First-principles data

amorphous InGaZnO4, In atom (bonded to 6 O; 3.56 Å from the defect) at an O vacancy with one H 2.3 Å away (charge +1; as H on metal; the missing O was bonded to 1 In, 1 Ga and 2 Zn; the metals nearest to the vacant site are Ga at 2.0 Å, Zn at 2.2 Å, Zn at 2.4 Å, In at 3.0 Å and Ga at 3.1 Å) by LAK on r²SCAN geometries (remark: such values missed their lab check, which had only other elements; a learned potential made the glass) => quadrupole coupling C_Q of ¹¹⁵In -102 MHz